Computed values

ordered Ba0.5Sr0.5LuSe3 [Cm] by MACE-MPA-0+D3(BJ) (machine-learned potential) -> Voigt–Reuss–Hill shear modulus 13.67 GPa, aggregate Young's modulus Y (VRH) 35.66 GPa, polycrystalline Poisson's ratio ν (Hill average) 0.304, polycrystalline longitudinal elastic wave velocity v_l 2.883 km s⁻¹, speed of sound (shear waves, polycrystal) 1.529 km s⁻¹, elastic-constant Debye temperature T_D 164.1 K
Cd2HgMgS4 [Pmm2] by GGA-PBEsol -> Voigt–Reuss–Hill shear modulus 17.20 GPa, aggregate Young's modulus Y (VRH) 47.08 GPa, polycrystalline Poisson's ratio ν (Hill average) 0.369, polycrystalline longitudinal elastic wave velocity v_l 4.093 km s⁻¹, speed of sound (shear waves, polycrystal) 1.866 km s⁻¹
Mo5CuAl2 [P-4m2] by EAM (force field) -> Voigt–Reuss–Hill shear modulus 78.45 GPa, aggregate Young's modulus Y (VRH) 206.1 GPa, stiffness matrix element C11 323.4 GPa, stiffness matrix element C12 112.0 GPa, stiffness matrix element C13 113.6 GPa, stiffness matrix element C33 333.3 GPa
LaIrGe2Sn [I4mm] by PET-OMat-S (machine-learned potential) -> Voigt–Reuss–Hill shear modulus 34.11 GPa, aggregate Young's modulus Y (VRH) 91.14 GPa, stiffness matrix element C11 154.5 GPa, stiffness matrix element C12 66.39 GPa, stiffness matrix element C13 61.79 GPa, stiffness matrix element C33 145.7 GPa